First-principles data

According to PBEsol+SOC, CaCuSn (space group P4/nmm, No. 129) has a mean density of states in a window of roughly ±0.2 eV centred on EF of 0.494 states/eV per atom. At the r2SCAN+SOC level, Ca₂Tl₃Al (space group Cm, No. 8) shows a mean density of states in a window of roughly ±0.2 eV centred on EF of 0.417 states/eV per atom. According to WC, Mn₅Si (space group Cmmm, No. 65) (under 8 GPa) has a mean density of states in a window of roughly ±0.2 eV centred on EF of 1.198 states/eV per atom, a near-EF spin polarization of 36.77 % and a largest on-site spin moment of 1.966 μB. At the DFT (PBEsol) level, TaNb₂Au₆ (space group R3̄m, No. 166) (under 4 GPa) shows a mean density of states in a window of roughly ±0.2 eV centred on EF of 0.288 states/eV per atom.